First-principles data

SCAN+rVV10 run on Ruddlesden-Popper Cu2F7K3, neutral K vacancy defect (Vac_K) (12-fold site), 24-atom host supercell, chemical potentials taken from the elemental phases (remark: doubtful: it includes the strain energy of another functional's geometry) finished: formation energy = 4.6 eV
DFT (r2SCAN) run on InNi5V (#123), neutral vanadium on the Ni site (10-fold site), 28-atom host supercell, chemical potentials taken from the elemental phases finished: formation energy = 0.9 eV
DFT (LDA) run on ZrSn2Se6 (P-3m1), neutral Se interstitial, 36-atom cell, from the pure elements (remark: doubtful: it includes the strain energy of another functional's geometry) finished: formation energy = 1.0 eV
DFT (PBEsol) run on MnAu2Ga (Pmmm), neutral Au vacancy (site 2 of 2), 32-atom cell, from the pure elements finished: formation energy = 0.6 eV